When C24H18CuN8O2 (P-1) is calculated with r2SCAN+rVV10, the mean Bader charge (Cu) is 1.11 e, the mean Bader charge (C) is 0.15 e, the mean Bader charge (O) is -1.17 e, the mean Bader charge (N) is -0.50 e and the mean Bader charge (H) is 0.09 e. When Cd2PdCl6 (C2/c, #15) is calculated with r2SCAN+rVV10, the mean Bader charge (Cd) is 1.20 e, the mean Bader charge (Pd) is 0.70 e and the mean Bader charge (Cl) is -0.52 e.